| crystal | system | functional | remark | result |
|---|---|---|---|---|
| gaseous Ta(NEt)F3 | - | PBE0-D3(BJ) | - | Ta-N bond length (central atom to ligand) 1.745 Å; Ta-F bond length (central atom to ligand) 1.872 Å; central Ta atomic charge from intrinsic atomic orbitals 1.86 e; Bader charge of the central Ta atom 2.85 e |
| gaseous Ta(NtBu)F⁻ | doublet, anion of: (tert-butylimido)fluorotantalum | ωB97X-D3(BJ) | - | distance between Ta and N 1.806 Å; distance between Ta and F 1.981 Å; angle F-Ta-N 157 deg |
| gaseous Ta(NEt2)2⁻ | triplet, anion of: bis(diethylamido)tantalum | ωB97X-D3(BJ) | a ground state's spin is unsure | tantalum–nitrogen distance (centre to ligand) 2.018 Å; angle between two Ta–N bonds 143 deg |
| gaseous Ta(NtBu)F3⁻ | doublet, anion of: (tert-butylimido)trifluorotantalum | ωB97X-D3(BJ) | - | distance between Ta and N 1.801 Å; shortest center-to-ligand Ta-F distance 1.943 Å; maximum Ta–F distance (central atom to ligand) 1.981 Å; smallest angle between two Ta–F bonds at the same Ta atom 89 deg; largest fluorine–tantalum–fluorine bond angle 142 deg; min ∠F-Ta-N 104 deg |
| gaseous Ta(NtBu)Br3⁻ | doublet, anion of: tribromo(tert-butylimido)tantalum | ωB97X-D3(BJ) | - | distance between Ta and N 1.767 Å; shortest center-to-ligand Ta-Br distance 2.517 Å; maximum Ta–Br distance (central atom to ligand) 2.546 Å; smallest angle between two Ta–Br bonds at the same Ta atom 92 deg; largest bromine–tantalum–bromine bond angle 117 deg; min ∠Br-Ta-N 108 deg |
| gaseous Ta(NtBu)H3 | name: (tert-butylimido)trihydridotantalum | ωB97X-D3(BJ) | - | distance between Ta and N 1.736 Å; tantalum–hydrogen distance (centre to ligand) 1.797 Å; angle between two Ta–H bonds 115 deg; angle H-Ta-N 103 deg |
| gaseous Ta(NtBu)F3 | - | PBE0-D3(BJ) | - | Ta-N bond length (central atom to ligand) 1.745 Å; Ta-F bond length (central atom to ligand) 1.873 Å; central Ta atomic charge from intrinsic atomic orbitals 1.85 e; Bader charge of the central Ta atom 2.85 e |